Computed values

| Formula | Space group | measured | Theory | Result |
|---|---|---|---|---|
| Zr3NbN3 | Cmcm, No. 63 | - | DFT-r2SCAN | bare Drude plasma energy 4.20 eV; lowest of the three principal unscreened plasma energies 4.01 eV; energy of the lowest plasmon mode 15.79 eV; αs (opaque sample) 43 %; VLT (10 nm film) 27 %; width of the hyperbolic frequency range 0.00 eV |
| SrCu3P2 | C2/m | - | DFT-r2SCAN | bare Drude plasma energy 2.82 eV; lowest of the three principal unscreened plasma energies 1.73 eV; energy of the lowest plasmon mode 15.56 eV; αs (opaque sample) 57 %; VLT (10 nm film) 30 %; width of the hyperbolic frequency range 0.00 eV |
| Y3Mg3CuAgAl | P-6 | - | DFT-r2SCAN | bare Drude plasma energy 3.50 eV; lowest of the three principal unscreened plasma energies 2.59 eV; energy of the lowest plasmon mode 12.10 eV; plasmonic FOM (−Re ε/Im ε) at 633 nm 0.51; αs (opaque sample) 35 %; VLT (10 nm film) 29 % |
| Pt2ZnIn | I4/mmm, No. 139 | - | DFT-r2SCAN | bare Drude plasma energy 7.40 eV; lowest of the three principal unscreened plasma energies 6.19 eV; energy of the lowest plasmon mode 13.92 eV; plasmonic FOM (−Re ε/Im ε) at 633 nm 0.40; αs (opaque sample) 36 %; VLT (10 nm film) 41 % |
| Ni2TiSi | P6_3/mmc, No. 194 | - | DFT-r2SCAN | bare Drude plasma energy 2.97 eV; lowest of the three principal unscreened plasma energies 2.06 eV; energy of the lowest plasmon mode 17.08 eV; αs (opaque sample) 48 %; VLT (10 nm film) 17 %; width of the hyperbolic frequency range 0.03 eV |
| Ag4Au5 | I4/mmm, No. 139 | - | DFT-r2SCAN | bare Drude plasma energy 8.27 eV; lowest of the three principal unscreened plasma energies 7.93 eV; plasmonic FOM (−Re ε/Im ε) at 633 nm 6.0; αs (opaque sample) 15 %; VLT (10 nm film) 57 %; width of the hyperbolic frequency range 0.00 eV |
| La3Rh2Sn4 | C2/m, No. 12 | - | DFT-r2SCAN | bare Drude plasma energy 2.52 eV; lowest of the three principal unscreened plasma energies 1.79 eV; energy of the lowest plasmon mode 13.03 eV; αs (opaque sample) 49 %; VLT (10 nm film) 29 %; width of the hyperbolic frequency range 0.00 eV |
| Ta5Rh4Pd | P4/mmm, No. 123 | - | DFT-r2SCAN | bare Drude plasma energy 6.30 eV; lowest of the three principal unscreened plasma energies 5.38 eV; energy of the lowest plasmon mode 14.32 eV; αs (opaque sample) 35 %; VLT (10 nm film) 16 %; width of the hyperbolic frequency range 0.00 eV |
| ScHfFeIr | F-43m, No. 216 | - | DFT-r2SCAN | bare Drude plasma energy 3.71 eV; energy of the lowest plasmon mode 13.32 eV; αs (opaque sample) 47 %; VLT (10 nm film) 24 %; absorptive part ε2 of the interband dielectric function averaged from 800 to 2500 nm 31 |
| Au | Im-3m | Au (Fm-3m): plasma energy 8.6 eV (Drude fit to optical data) | DFT-r2SCAN | bare Drude plasma energy 9.39 eV; interband absorption edge 1.64 eV; plasmonic FOM (−Re ε/Im ε) at 633 nm 3.0; αs (opaque sample) 18 %; VLT (10 nm film) 52 %; absorptive part ε2 of the interband dielectric function averaged from 800 to 2500 nm 0.03 |
| Ag2AuGa | P4/mmm | - | DFT-r2SCAN | bare Drude plasma energy 8.25 eV; lowest of the three principal unscreened plasma energies 7.87 eV; plasmonic FOM (−Re ε/Im ε) at 633 nm 1.8; αs (opaque sample) 19 %; VLT (10 nm film) 32 %; width of the hyperbolic frequency range 0.00 eV |
| Zr2Ga | I4/mcm, No. 140 | - | DFT-r2SCAN | bare Drude plasma energy 4.09 eV; lowest of the three principal unscreened plasma energies 3.61 eV; energy of the lowest plasmon mode 16.41 eV; αs (opaque sample) 43 %; VLT (10 nm film) 28 %; width of the hyperbolic frequency range 0.00 eV |
| LiYb3Cd2 | P-3m1 | - | DFT-r2SCAN | bare Drude plasma energy 3.48 eV; energy of the lowest plasmon mode 6.83 eV; plasmonic FOM (−Re ε/Im ε) at 633 nm 0.93; αs (opaque sample) 34 %; VLT (10 nm film) 46 %; width of the hyperbolic frequency range 0.00 eV |
| La2NS | R-3m | - | DFT-r2SCAN | bare Drude plasma energy 3.94 eV; lowest of the three principal unscreened plasma energies 3.71 eV; energy of the lowest plasmon mode 1.84 eV; interband absorption edge 0.40 eV; width of the transparency window above the plasmon 0.00 eV; αs (opaque sample) 57 % |
| Sc3Zn2Sn | Cmmm, No. 65 | - | DFT-r2SCAN | bare Drude plasma energy 3.12 eV; lowest of the three principal unscreened plasma energies 2.23 eV; energy of the lowest plasmon mode 13.77 eV; plasmonic FOM (−Re ε/Im ε) at 633 nm 0.02; αs (opaque sample) 46 %; VLT (10 nm film) 24 % |
| Nb5Si3B | P6_3/mcm, No. 193 | - | DFT-r2SCAN | bare Drude plasma energy 3.52 eV; lowest of the three principal unscreened plasma energies 3.36 eV; energy of the lowest plasmon mode 21.49 eV; αs (opaque sample) 41 %; VLT (10 nm film) 22 %; width of the hyperbolic frequency range 0.00 eV |
| Ti4AuAlC2 | P-6m2, No. 187 | - | DFT-r2SCAN | bare Drude plasma energy 3.25 eV; lowest of the three principal unscreened plasma energies 2.43 eV; energy of the lowest plasmon mode 13.50 eV; αs (opaque sample) 46 %; VLT (10 nm film) 27 %; width of the hyperbolic frequency range 0.00 eV |
| Ti3TaN4 | Pm-3m, No. 221 | - | DFT-r2SCAN | bare Drude plasma energy 8.58 eV; energy of the lowest plasmon mode 16.13 eV; plasmonic FOM (−Re ε/Im ε) at 633 nm 5.4; αs (opaque sample) 17 %; VLT (10 nm film) 60 %; absorptive part ε2 of the interband dielectric function averaged from 800 to 2500 nm 9.8 |
| Y3Ir3In2Sn | Amm2, No. 38 | - | DFT-r2SCAN | bare Drude plasma energy 3.24 eV; lowest of the three principal unscreened plasma energies 2.44 eV; energy of the lowest plasmon mode 14.33 eV; αs (opaque sample) 44 %; VLT (10 nm film) 31 %; width of the hyperbolic frequency range 0.00 eV |
| Y4Se3 | R-3m | - | r2SCAN+rVV10 | bare Drude plasma energy 2.36 eV; lowest of the three principal unscreened plasma energies 1.82 eV; energy of the lowest plasmon mode 15.67 eV; plasmonic FOM (−Re ε/Im ε) at 633 nm 1.1; αs (opaque sample) 39 %; VLT (10 nm film) 59 % |
| VNi4Zn3 | P4/mmm, No. 123 | - | DFT-r2SCAN | bare Drude plasma energy 5.01 eV; lowest of the three principal unscreened plasma energies 4.89 eV; energy of the lowest plasmon mode 13.57 eV; plasmonic FOM (−Re ε/Im ε) at 633 nm 0.35; αs (opaque sample) 36 %; VLT (10 nm film) 24 % |
| WNi5Cu2 | I4/mmm, No. 139 | - | DFT-r2SCAN | bare Drude plasma energy 3.38 eV; plasmonic FOM (−Re ε/Im ε) at 633 nm 0.25; αs (opaque sample) 34 %; VLT (10 nm film) 12 %; width of the hyperbolic frequency range 0.00 eV; absorptive part ε2 of the interband dielectric function averaged from 800 to 2500 nm 54 |
| Ba3Pd4In4 | Immm, No. 71 | - | DFT-r2SCAN | bare Drude plasma energy 3.35 eV; lowest of the three principal unscreened plasma energies 2.86 eV; energy of the lowest plasmon mode 10.96 eV; plasmonic FOM (−Re ε/Im ε) at 633 nm 0.19; αs (opaque sample) 45 %; VLT (10 nm film) 34 % |
| Mg5Ga5Al2 | C2/m, No. 12 | - | DFT-r2SCAN | bare Drude plasma energy 6.43 eV; lowest of the three principal unscreened plasma energies 6.23 eV; energy of the lowest plasmon mode 13.40 eV; plasmonic FOM (−Re ε/Im ε) at 633 nm 0.88; αs (opaque sample) 20 %; VLT (10 nm film) 12 % |
| Mg3PdBi | P2_1/m, No. 11 | - | DFT-r2SCAN | bare Drude plasma energy 3.84 eV; lowest of the three principal unscreened plasma energies 2.84 eV; energy of the lowest plasmon mode 12.55 eV; αs (opaque sample) 44 %; VLT (10 nm film) 20 %; width of the hyperbolic frequency range 0.00 eV |
| MgFePd2 | P4/mmm, No. 123 | - | DFT-r2SCAN | bare Drude plasma energy 4.30 eV; lowest of the three principal unscreened plasma energies 4.15 eV; plasmonic FOM (−Re ε/Im ε) at 633 nm 0.50; αs (opaque sample) 35 %; VLT (10 nm film) 26 %; width of the hyperbolic frequency range 0.00 eV |
| La2AgZn4In3 | P-4m2 | - | DFT-r2SCAN | bare Drude plasma energy 4.43 eV; lowest of the three principal unscreened plasma energies 4.11 eV; energy of the lowest plasmon mode 11.89 eV; plasmonic FOM (−Re ε/Im ε) at 633 nm 0.12; αs (opaque sample) 41 %; VLT (10 nm film) 25 % |
| ScCoNiZn | F-43m, No. 216 | - | DFT-r2SCAN | bare Drude plasma energy 3.74 eV; energy of the lowest plasmon mode 14.42 eV; plasmonic FOM (−Re ε/Im ε) at 633 nm 0.20; αs (opaque sample) 41 %; VLT (10 nm film) 24 %; absorptive part ε2 of the interband dielectric function averaged from 800 to 2500 nm 37 |
| Ti4Nb4Mo | I4/mmm, No. 139 | - | DFT-r2SCAN | bare Drude plasma energy 4.02 eV; lowest of the three principal unscreened plasma energies 2.96 eV; energy of the lowest plasmon mode 10.99 eV; plasmonic FOM (−Re ε/Im ε) at 633 nm 0.26; αs (opaque sample) 33 %; VLT (10 nm film) 22 % |
| α-Mn-type Hf5Re24 | - | - | DFT-r2SCAN | bare Drude plasma energy 1.74 eV; αs (opaque sample) 40 %; VLT (10 nm film) 11 %; absorptive part ε2 of the interband dielectric function averaged from 800 to 2500 nm 48 |
| LaNi2P2 | P4/nmm, No. 129 | - | DFT-r2SCAN | bare Drude plasma energy 3.72 eV; lowest of the three principal unscreened plasma energies 2.77 eV; energy of the lowest plasmon mode 16.43 eV; αs (opaque sample) 48 %; VLT (10 nm film) 31 %; width of the hyperbolic frequency range 0.00 eV |
| BaRh3GeB | Cmcm, No. 63 | - | DFT-r2SCAN | bare Drude plasma energy 2.07 eV; lowest of the three principal unscreened plasma energies 1.76 eV; energy of the lowest plasmon mode 12.72 eV; αs (opaque sample) 49 %; VLT (10 nm film) 26 %; width of the hyperbolic frequency range 0.00 eV |